HSE run on (100) Ag2 Ge1 Mg1 Se4 surface (space group I-4), 11.9 Å thin film finished: calculated VBM–CBM gap = 1.79 eV
HSE run on Zr2TaFe, (110) film, about 9 Å thick (remark: doubtful) finished: magnetic moment = 0.19 μB per atom
EAM (force field) run on Co1 Cu2 Pt1 (space group P4mm) finished: lowest optical-branch frequency at the BZ center (negative for an imaginary mode) = 100.5 cm⁻¹
rVV10 run on Hf3 Te2 (space group I4/mmm), substitutional Ir on the Hf site (10-fold site), 1 of 15 replaced finished: energy of substitution = -0.05 eV
GGA-PBEsol run on (100) Ir3 Zn1 surface (space group Imm2), 5.4 Å thin film finished: average nearest-neighbor distance = 2.472 Å, z_max − z_min of the slab's atomic positions = 5.001 Å, minimum interatomic distance = 2.381 Å
GGA-PBEsol run on Cu1 Ge1 Sr1 (space group P-6m2) finished: mean atomic volume = 22.7 Å^3/atom
rVV10 run on Nb1 S6 Sn1 Ti1 (space group Cm), substitutional Bi on the Sn site, 25% Bi-doped finished: DOS near EF (about ±0.4 eV) = 0.245 states/eV per atom
r²SCAN run on (110) Ir1 O4 Ti1 surface (space group I4₁md), 4.6 Å thin film finished: vacuum work function = 6.47 eV